Calculated properties

[GGA-PBEsol] MgZn2O3 (P3m1), neutral vacant oxygen site (site 5 of 6), relative to the pure elements, supercell of 36 atoms: formation energy E_f = 4.39 eV
[r²SCAN] ZrSnO4 (I4_1/a) (remark: doubtful: the cell and its end members may not have kept one structure): ΔE_mix vs. P42/nmc SnO2 and P42/nmc ZrO2 = -20.59 meV per atom
[GGA-PBEsol] Al2FeCo3 (P-3m1): magnetic moment = 0.83 μB per atom
[revPBE] chalcopyrite CuInS2 (I-42d), Mn substituting for Cu, 1 in 8 (remark: doubtful: the moment doesn't fit the electron count, so bands are partly filled on this k-mesh): calculated energy separation between the highest filled and lowest empty states = 0.000 eV
[GGA-PBEsol] NaCl-type ScBi, (001) slab, thickness t = 14.9 Å: D(E) averaged from about 0.2 eV below to about 0.2 eV above EF = 0.178 states/eV per atom
[HSE] In6Te5S, freestanding sheet (remark: doubtful: it includes the strain energy of another functional's geometry): alloy formation energy referenced to the corresponding InTe and InS sheets = 8.404 meV per atom
[GGA-PBE] LiP5 (Pna2_1): calculated Eg (direct) = 1.256 eV
[optB88-vdW] HfGeO4 (Cmmm), (100) slab, thickness t = 6.6 Å: ionization potential = 8.21 eV
[GGA-PBEsol] ordered Cd0.8Zn0.2Te (R3m), (11-20) slab, thickness t = 9.1 Å: EA = 3.80 eV
[AM05] AlAs, (110)-oriented film, thickness of about 10 Å, with substitution of the outermost As by P: ionization potential = 5.36 eV
[r²SCAN] Al3AsSb2 (Imm2): enthalpy of formation = -0.36 eV atom⁻¹
[WC] Ge3C (P2/m), phosphorus substituting for carbon, 25% P-doped: D(E) averaged from about 0.4 eV below to about 0.4 eV above EF = 0.225 states/eV per atom
[rev-vdW-DF2] ordered TaAs0.5P0.5, (010)-oriented film, approximately 8 Å in thickness, {100}-oriented in the parent tetragonal frame, germanium in place of the outermost arsenic: D(E) averaged from about 0.2 eV below to about 0.2 eV above EF = 0.621 states/eV per atom
[PBE+D3(BJ)] GaBi, (110)-oriented film, thickness of about 11 Å, with substitution of the outermost Bi by Sb: EA = 4.14 eV
[GGA-PBEsol] ordered W0.5Mo0.5Ge0.5Si1.5 (Amm2), (010) slab, thickness t = 9.1 Å (remark: doubtful): D(E) averaged from about 0.2 eV below to about 0.2 eV above EF = 0.505 states/eV per atom
[GGA-PBEsol] Hg2ZnSTe2 (Imm2): enthalpy of formation = -0.24 eV atom⁻¹
[PW91] IrAl3 (Pm-3m), nickel substituting for iridium, site fraction 1/8 (remark: doubtful: it includes the strain energy of another functional's geometry): substitutional energy = 1.07 eV
[GGA-PBEsol] wurtzite SiC: calculated maximum bandgap in the neighbourhood of the Fermi energy = 2.141 eV, calculated energy separation between the highest filled and lowest empty states = 2.141 eV; vs observed: band gap 3.3 eV (2H, 298 K, indirect, approximate)
[rev-vdW-DF2] Sc2Ge2Te5 (P-3m1), neutral Ge-on-Te antisite (next to 6 Ge), 36-atom cell: mean outward relaxation of the nearest neighbours around the defect = -0.263 Å, maximum host-atom displacement Δr_max = 0.264 Å
[PBE+D2] MoSSe (P-6m2), neutral sulfur self-interstitial, relative to the pure elements, supercell of 24 atoms (remark: doubtful: it includes the strain energy of another functional's geometry): formation energy E_f = 2.22 eV
[SCAN] Ge5C (P3m1), neutral vacant carbon site, germanium-rich, 24 atoms/cell (remark: doubtful: it includes the strain energy of another functional's geometry): formation energy E_f = 0.90 eV
[MS2] TiTaSi2 (P-6m2), (11-20) surface, 5.8 Å film: D(E) averaged from about 0.2 eV below to about 0.2 eV above EF = 0.725 states/eV per atom
[vdW-DF-cx] SrPbGe2O6 (P4/mmm), neutral O vacancy (site 1 of 2), 30-atom cell, from the pure elements (remark: doubtful: it includes the strain energy of another functional's geometry): formation energy E_f = 3.79 eV
[RPBE] Y3Ag2 (P4/mbm): D(E) averaged from about 0.2 eV below to about 0.2 eV above EF = 1.451 states/eV per atom